Simulation summary

We ran ωB97M-V//ωB97X-D3(BJ) on the gas-phase dissociative ionization e⁻ + SiMe(vinyl) → Si(vinyl)⁺ + CH3 + 2 e⁻ (remark: not checked against measurements) and found that its thermochemical threshold energy at 0 K is 9.79 eV. When a vacuum-separated ZrO2 (-101) slab containing 8 cation layers and constructed from the monoclinic structure (space group P21/c) (no adsorbates) is calculated with PBEsol on r2SCAN+rVV10 geometries (remark: not checked against measurements), the surface energy (mean of both faces) is 1.34 J/m², the energy relative to the bulk monoclinic (P21/c) phase is 370.3 meV per cation and the magnitude of the difference between its faces' vacuum levels is 0.00 eV. We ran r2SCAN meta-GGA on a Pt-on-Si substitution (Pt_Si) in beta-Si3N4 (most stable geometry for each charge state) (remark: not checked against measurements) and found that its lowest principal value of the elastic dipole (positive if it expands the crystal) (charge 0) is -1.7 eV, its middle principal value of the elastic dipole (positive if it expands the crystal) (charge 0) is 8.1 eV and its highest principal value of the elastic dipole (positive if it expands the crystal) (charge 0) is 23.5 eV. When an O atom (neighbours Zn at 1.86 Å (which has 4 O), In at 2.06 Å (6 O), In at 2.09 Å (6 O)) in amorphous InGaZnO4 cooled from the melt at 3 K/ps (quenched, defect-free, sample ID 1) is calculated with r2SCAN meta-GGA (remark: not checked against measurements; a learned potential made the glass), the initial-state O 1s binding-energy shift (relative to its element's mean in the defect-free film) is -0.49 eV. When SiH3 adsorbed on Si-terminated CoSi2(111) precovered with 3.6 CO per nm² (1.12 nm² cell) is calculated with RPBE//rev-vdW-DF2 (remark: the same calculation in rev-vdW-DF2 missed its lab check on clean surfaces), the formation energy (against SiH4(g) and H2(g)) is -0.05 eV and the change in adsorption energy from the clean surface (positive if weaker) is 0.41 eV. We ran r2SCAN meta-GGA on an O atom (bonded to 3 In and 1 Ga; 2.73 Å from the defect) at an O vacancy (charge +2; the missing O was bonded to 2 In and 2 Zn; nearest metals In at 2.2 Å, Zn at 2.3 Å, Zn at 2.4 Å, In at 2.5 Å and In at 3.4 Å) in amorphous In-Ga-Zn oxide (In:Ga:Zn = 4:2:3) (remark: not checked against measurements; a learned potential made the glass; without the cell's charged background, about 0.2 eV higher per unit of positive charge; with the core hole its sign may differ) and found that its initial-state O 1s binding-energy shift (relative to its element's mean in the defect-free film) is 0.29 eV and its initial-state O 1s binding-energy shift (relative to the same atom without the defect) is 0.44 eV. When gaseous SiH(SMe) (name: hydrido(methanethiolato)silicon) is calculated with ωB97M-V//ωB97X-D3(BJ) (remark: not checked against measurements), the adiabatic ionization energy is 8.52 eV. We ran r2SCAN-D4//PBE0-D3(BJ) on the gas-phase reaction ZnCl2(C2H4) → ZnCl2 + C2H4 (remark: not checked against measurements; a ligand is only loosely held) and found that its bond dissociation enthalpy at 298 K is 34.0 kJ/mol. When the Σ5 (310)[001] symmetric tilt grain boundary in L12 Al3Sc is calculated with LAK + Landauer transport (remark: the same calculation in r2SCAN missed its lab check on pure metals' clean boundaries), the specific resistance is 1.81 fΩ m², the mean electron reflection probability is 51.1 % and the Landauer conductance per area is 0.2823 ×10¹⁵ S/m². When an In atom (with a share of the trapped electrons; neighbours O at 2.16, 2.23 and 2.25 Å; nearest metal Zn at 2.83 Å; 2.78 Å from the defect) at interstitial H (charge -1; as a hydroxyl; nearest metals Zn at 2.4 Å, Ga at 2.5 Å, Zn at 2.6 Å, In at 2.8 Å and In at 3.0 Å) in amorphous In-Ga-Zn-O (In:Ga:Zn = 5:1:6) is calculated with HSE06 on r2SCAN geometries (remark: such values missed their lab check, which had only other elements; a learned potential made the glass; it may ionize in a larger cell; metals trap two of the electrons, and in HSE06 such forms are almost never as stable as charge +1), the quadrupole coupling C_Q of ¹¹⁵In is -283 MHz and the field-gradient asymmetry η is 0.71. We ran r2SCAN meta-GGA on an O atom (bonded to 1 In, 2 Ga and 1 Zn at 1.85 to 2.33 Å) in amorphous In-Ga-Zn oxide (In:Ga:Zn = 2:2:1) (defect-free, quenched sample 1) (remark: such values missed their lab check; a learned potential made the glass) and found that its quadrupole coupling C_Q of ¹⁷O is 3.82 MHz and its field-gradient asymmetry η is 0.54. We ran r2SCAN on r2SCAN+rVV10 geometries on a surface O atom (bonded to H and 2 Hf; 0.3 Å below the adsorbate-free surface's top heavy atom) beside the adsorbed product of the step O-H* + Hf(OtBu)4 → O-Hf(OtBu)3* + tBuOH on hydroxylated monoclinic HfO2(-111) surface (2.3 terminal OH/nm², 2.3 bridging OH/nm²) (coverage 0.76 × 10¹⁴ cm⁻²) (remark: the product may have lower forms) and found that its Bader charge of O (ground state) is -1.29 e and its Bader charge of O (with the core hole, counting its charge) is -0.86 e. We ran r2SCAN + T-matrix and Boltzmann transport on a F-on-C substitution (F_C) in zinc-blende SiC (charge state +3, free-carrier scattering neglected, defect concentration 1 × 10²⁰ cm⁻³) (remark: this method missed its lab check on dopants that give free carriers; the defect's scattering is probably a little low; rough, as a distortion around the defect is nearly unstable) and found that its mean phonon-defect scattering rate from the force-constant change alone (2 THz) is 1.1 ns⁻¹, its mean phonon-defect scattering rate from the force-constant change alone (3 THz) is 12 ns⁻¹, its mean phonon-defect scattering rate from the force-constant change alone (4 THz) is 310 ns⁻¹, its mean phonon-defect scattering rate from the force-constant change alone (6 THz) is 97 ns⁻¹, its mean phonon-defect scattering rate from the force-constant change alone (8 THz) is 63 ns⁻¹ and its mean phonon-defect scattering rate from the force-constant change alone (12 THz) is 73 ns⁻¹. We ran r2SCAN ΔSCF on r2SCAN+rVV10 geometries on a Ni atom (in C3NiO3; bonded to 3 C, and to 3 Ru of the surface) of the adsorbed product of the step Ni(CO)4 → Ni(CO)3* + CO* on pristine Ru(0001) (coverage 0.99 × 10¹⁴ cm⁻²) (remark: not checked against measurements; the product may have lower forms; less sure for a transition metal in a compound) and found that its core-level Ni 2p3/2 binding-energy shift (relative to Ni bonded to 4 C in gaseous Ni(CO)4, after adding the adsorbate-free surface's work function) is -4.13 eV, its initial-state part of the Ni 2p3/2 shift (relative to Ni bonded to 4 C in gaseous Ni(CO)4, after adding the adsorbate-free surface's work function) is -1.47 eV and its final-state (screening) part of the Ni 2p3/2 shift (relative to Ni bonded to 4 C in gaseous Ni(CO)4, after adding the adsorbate-free surface's work function) is -2.66 eV. We ran r2SCAN+rVV10//rev-vdW-DF2 on the decomposition of the PH adsorbate to H and P adatoms on molybdenum (110) (remark: not checked against measurements) and found that its reaction energy (each species adsorbed separately) is -0.80 eV. We ran transition-state theory on CCSD(T)//PBE0-D3(BJ) on the gas-phase reaction TiEt4 + H2S → TiEt3(SH) + C2H6 (remark: not checked against measurements; the barrier from the reactants' complex may be much higher) and found that its log10 of the rate per molecule in s⁻¹ under 100 Pa of the co-reactant (200 °C) is -2.1, its log10 of the rate per molecule in s⁻¹ under 100 Pa of the co-reactant (300 °C) is -1.5 and its log10 of the rate per molecule in s⁻¹ under 100 Pa of the co-reactant (400 °C) is -1.0. When an isolated neutral Fe–Cs atom pair (lowest state found, impact parameter b = 0, vs. E_cm) is calculated with scalar-relativistic CCSD(T) (remark: not checked against measurements), the distance of closest approach (at 1 eV) is 2.237 Å, the distance of closest approach (at 30 eV) is 1.385 Å, the distance of closest approach (at 100 eV) is 1.102 Å, the distance of closest approach (at 300 eV) is 0.868 Å, the distance of closest approach (at 1000 eV) is 0.625 Å and the distance of closest approach (at 3000 eV) is 0.4487 Å. We ran PBEsol on r2SCAN+rVV10 geometries on rutile TiO2 with 2 Al for Ti and 1 O vacancy in 16 formula units (lowest arrangement found, (101) film strained 50% of the way to the lattice of MoO2, space group P1, the ideal rutile cell's axes) (remark: this method missed its lab check; the rutile cell can't hold a distortion that may lower it; for one orientation of the dopants) and found that its optical permittivity along a is 5.93, its optical permittivity along b is 6.07 and its optical permittivity along c is 7.52. When a substrate-free layer, 1.29 nm thick, parallel to the (100) plane of NiAl (Pm-3m, no. 221) (9-atomic-layer slab, Al termination on both surfaces, ordered Cl overlayer adsorbed on the upper one at a coverage of 6.1 atoms/nm²) is calculated with r2SCAN meta-GGA, the relaxed interlayer spacing (layers 1 and 2 from the top) is 1.330 Å, the relaxed interlayer spacing (layers 2 and 3 from the top) is 1.492 Å and the relaxed interlayer spacing (layers 3 and 4 from the top) is 1.418 Å. When oxygen vacancy in TiN(001)/amorphous Ta2O5/TiN(001) capacitor stack with 5.2 nm⁻² of additional oxygen (in a-Ta2O5, 10.5 Å from the outermost atomic plane of the electrode at interface 1, coordinated by 2 Ta, 8.6×10¹³ cm⁻²) is calculated with LAK (remark: one site in one model; a lone defect's would differ; not checked against measurements), the formation energy at the electrode's Fermi level (against O2 molecules) is 4.29 eV, the scavenging energy to move this site's O into the electrode (negative if favourable) (on an inner site of the electrode's N, which is pushed towards the interface or into it) is 4.64 eV, the scavenging energy to move this site's O into the electrode (negative if favourable) (in a vacancy of N that the electrode already has) is -0.31 eV and the energy to move this site's O to the nearer interface (negative if favourable) is 2.72 eV. We ran optB88-vdW//r2SCAN+rVV10 on the reaction Mo(cht)(CO)3 → C10H7MoO3* + H* (by C-H scission; Mo(cht)(CO)3 = tricarbonyl(cycloheptatriene)molybdenum) on clean C54-TiSi2(001) surface (1.57 nm² periodic slab model) (remark: r2SCAN+rVV10 missed its lab check on barriers; a lower path may exist; other bonds change too; the slab has a lower form) and found that its transition-state energy (relative to the separated reactants) is -1.73 eV and its largest barrier from a minimum on the path itself is 1.18 eV. When gaseous SnF4(py) (name: tetrafluoro(pyridine)tin) is calculated with ωB97X-D3(BJ), the Sn-F distance (center to ligand) is 1.908 Å, the Sn-N distance is 2.238 Å, the smallest F-Sn-F angle is 95 degrees, the largest F-Sn-F angle is 123 degrees, the smallest F-Sn-N angle is 84 degrees and the largest F-Sn-N angle is 178 degrees. When the reaction Ru(tmm)(CO)3 → Ru(tmm)(CO)2* + CO* (Ru(tmm)(CO)3 = tricarbonyl(trimethylenemethane)ruthenium) at a full inhibitor layer of hexafluoroacetylacetone (enol) (bound by Hhfac → C5HO2F6* + ½ H2; 2.7 per nm²), less one molecule per cell, on bare Cu(111) (1.48 nm² cell, gas at 10 Pa) is calculated with transition-state theory on r2SCAN+rVV10 (remark: not checked against measurements; the inhibitors move aside, over an unknown barrier; the product can fall back, so it assumes a further step that takes 1 s; with estimated vibrations), the log10 of the net rate per site in s⁻¹, ignoring competing reactions (150 °C) is 2.3, the log10 of the net rate per site in s⁻¹, ignoring competing reactions (250 °C) is 1.1 and the log10 of the net rate per site in s⁻¹, ignoring competing reactions (350 °C) is -1.1. When a vacant Hf site (Va_Hf) in HfSi2 (Cmcm, no. 63) is calculated with RPBE + dilute-defect thermodynamics (remark: not checked against measurements), the effective formation energy at low temperature (stoichiometric crystal) is 0.57 eV.